Simulation summary

crystal; system; functional; remark; ΔE vs. polar Pca21 film [meV per formula unit]
polar orthorhombic (Pca21) Hf0.5Zr0.5O2 with Al on 6.25% of the cation sites and compensating vacancies on 1.56% of the O sites; clamped to the polar phase's (111) plane at -1% biaxial strain, in its own lowest orientation, one quasi-random Hf15Zr15Al2O63 cell; r2SCAN; not checked against measurements; 0.0
Al-doped, O-deficient tetragonal ZrO₂ (P42/nmc) with Al on 6.25% of cation sites and compensating vacancies on 1.56% of O sites; in-plane lattice fixed to the polar phase's (001) plane at +1% biaxial strain, most stable orientation of this phase, one Zr₃₀Al₂O₆₃ special quasirandom structure; LDA; "the same calculation in r2SCAN+rVV10 missed its lab check; the tetragonal cell is distorted, and is tetragonal only on average"; -2.7
Hf₀.₅Zr₀.₅O₂ with the monoclinic P21/c structure, Gd acceptors on 6.25% of the cation sublattice, O-site vacancies (1.56%) providing charge compensation; in-plane lattice fixed to the polar phase's (001) plane at +1% biaxial strain, most stable orientation of this phase, one Hf₁₅Zr₁₅Gd₂O₆₃ special quasirandom structure; LDA; not checked against measurements; -29.2
antipolar orthorhombic (Pbca) HfO2 with Mg on 3.12% of the cation sites and compensating vacancies on 1.56% of the O sites; clamped to the polar phase's (111) plane at 0% biaxial strain, in its own lowest orientation, one quasi-random Hf31MgO63 cell; PBEsol; not checked against measurements; -12.4
Ca-substituted Pbca ZrO₂ (antipolar orthorhombic), Ca/(all cations) = 3.12%, compensating O vacancy site fraction = 1.56%; in-plane lattice fixed to the polar phase's (001) plane at -2% biaxial strain, most stable orientation of this phase, one Zr₃₁CaO₆₃ special quasirandom structure; r2SCAN+rVV10; not checked against measurements; -42.8
HfO₂ with the monoclinic P21/c structure, Sr acceptors on 3.12% of the cation sublattice, O-site vacancies (1.56%) providing charge compensation; in-plane lattice fixed to the polar phase's (001) plane at +1% biaxial strain, most stable orientation of this phase, one Hf₃₁SrO₆₃ special quasirandom structure; r2SCAN; not checked against measurements; -42.9
Hf₀.₅Zr₀.₅O₂ with the antipolar Pbca structure; in-plane lattice fixed to the polar phase's (001) plane at +2% biaxial strain, most stable orientation of this phase, one Hf₁₆Zr₁₆O₆₄ special quasirandom structure; r2SCAN; not checked against measurements; -16.4
polar orthorhombic (Pca21) HfO2 with Ba on 3.12% of the cation sites and compensating vacancies on 1.56% of the O sites; clamped to the polar phase's (001) plane at -3% biaxial strain, in its own lowest orientation, one quasi-random Hf31BaO63 cell; r2SCAN+rVV10; not checked against measurements; -62.9
HfO₂:Ce (6.25 cat%) in the monoclinic P21/c phase; in-plane lattice fixed to the polar phase's (111) plane at +3% biaxial strain, most stable orientation of this phase, one Hf₃₀Ce₂O₆₄ special quasirandom structure; PBEsol; not checked against measurements; -49.2
Hf₀.₅Zr₀.₅O₂ in the antipolar Pbca structure with a cation-site Ti doping level of 6.25%; in-plane lattice fixed to the polar phase's (001) plane at +1% biaxial strain, most stable orientation of this phase, one Hf₁₅Zr₁₅Ti₂O₆₄ special quasirandom structure; r2SCAN+rVV10; not checked against measurements; -13.8
monoclinic (P21/c) ZrO2 with Ti on 6.25% of the cation sites; clamped to the polar phase's (111) plane at +2% biaxial strain, in its own lowest orientation, one quasi-random Zr30Ti2O64 cell; PBEsol; not checked against measurements; -18.5
monoclinic (P21/c) HfO2; clamped to the polar phase's (101) plane at +1% biaxial strain, in its own lowest orientation; r2SCAN; "not checked against measurements; the monoclinic phase is strongly distorted"; 42.7